Simulation summary

crystal & space group & system & theory & remark & m$_e$* [m_e] \\
\hline
Mg$_2$Zn$_3$O$_5$ & Cm & [100] axis strained uniaxially by +1% & DFT-LDA & - & 0.25 \\
NbPO5 & P4/nmm & - & DFT (PBEsol) & doubtful & 1.64 \\
calcite calcium carbonate & - & (0001) plane strained biaxially by +1.6%, remaining dimensions unchanged & DFT (PBEsol) & - & 1.70 \\
SnSiO$_4$ & Pc & - & DFT-LDA & - & 0.57 \\
WMoS$_4$ & P$\bar{6}$m2 & biaxial ε$_∥$ = +1.2%, (0001) plane & PBEsol+SOC & doubtful & 0.65 \\
GdScO3 & P3m1 & - & LAK & - & 1.05 \\
Mg$_5$ZnO$_6$ & C2/m & [100] axis strained uniaxially by -3.6% & DFT-LDA & - & 0.34 \\
double perovskite dicesium sodium yttrium hexachloride & - & at 0.5 gigapascals & revPBE & - & 1.49 \\